Crystal  Space group  System  Functional  Remark  Result
SnSSe  C2/m  two-dimensional crystal, 1-layer  r²SCAN  -  E$_{vac}$ − E$_{VBM}$ 6.4 eV
TiPt$_{3}$SSe$_{7}$  Pm  P substituting for Se (PSe) (site 2 of 7), site fraction 1/14  PBE+D3(BJ)  -  ΔE$_{sub}$ 0.3 eV
ordered AlP$_{0.5}$As$_{0.5}$  P$\bar{4}$m2  Se substituting for As (SeAs), site fraction 1/8  rev-vdW-DF2  -  calculated maximum gap around the Fermi energy 1.247 eV; calculated energy gap between occupied and unoccupied states 0.000 eV
In$_{3}$Al$_{3}$P$_{3}$SbAs$_{2}$  P31m  -  PET-OMat-S (machine-learned potential)  -  ΔE$_{f}$ -0.3 eV per atom
Ga2Al2BP5  Cm  neutral P-on-Ga antisite (site 2 of 2), 30-atom cell, from the pure elements  PBE+D3(BJ)  doubtful: it includes the strain energy of another functional's geometry  formation energy 2.5 eV
Pd2Ni5  C2/m  (100) surface, 4.0 Å film  LDA  -  net magnetization 0.6 Bohr magnetons per atom
Al$_{6}$AsP$_{5}$  Cm  -  optB88-vdW  doubtful: it includes the strain energy of another functional's geometry  ΔE$_{f}$ -0.7 eV per atom
ScHf$_{5}$  P$\bar{6}$2m  Ta substituting for Sc (TaSc), site fraction 1/6  LDA  doubtful: it includes the strain energy of another functional's geometry  ΔE$_{sub}$ 0.7 eV
ordered Ga$_{0.2}$Al$_{0.8}$As (100) surface  Imm2  8.0 Å thick layer  LDA  -  E$_{vac}$ − E$_{CBM}$ 4.4 eV
YInN2  P4/mmm  -  PBE  -  unit-cell edge length a 3.411 Å; cell length c 4.825 Å; density ρ 6.853 g cm⁻³; mean nearest-neighbour distance 2.412 Å; shortest interatomic contact 2.412 Å
TaMoS$_{2}$Se$_{2}$  R3m  neutral vacancy on the Se sublattice (VSe) (next to 3 Ta), 24-atom supercell, referenced to the pure elements  optB88-vdW  doubtful: it includes the strain energy of another functional's geometry  formation energy 2.3 eV
FeTeS (100) surface  Pmn2$_{1}$  7.2 Å thick layer  PBEsol  doubtful  work function φ 4.8 eV
YRh$_{2}$Si$_{2}$  I4/mmm  Pt substituting for Rh (PtRh), site fraction 1/10  PBEsol  -  average DOS within approximately ±0.4 eV of the Fermi level 0.433 states/eV per atom
CsCl-type AlRu (110) surface  -  4.2 Å thick layer  PBE  -  work function φ 4.6 eV
MoSeTe  P3m1  two-dimensional crystal, 4L  HSE06@PBE  -  calculated lowest direct band-gap energy E$_{dir}$ 1.322 eV
ordered Cd$_{0.8}$Hg$_{0.2}$Te$_{0.4}$Se$_{0.6}$  Cm  -  PET-OMat-S+D3(BJ) (machine-learned potential)  -  polycrystalline transverse sound velocity 1.431 km s⁻¹; θ$_{D}$ from elastic constants 152.7 K